Compound & Symmetry & System & Functional & Remark & Defect formation energy [eV] \\
\hline
ordered CuGa0.5Al0.5Se2 & I-4, tetragonal & point defect Se_{i}^{0}, 40-atom cell, from the pure elements & optB88-vdW & doubtful: it includes the strain energy of another functional's geometry & 3.36 \\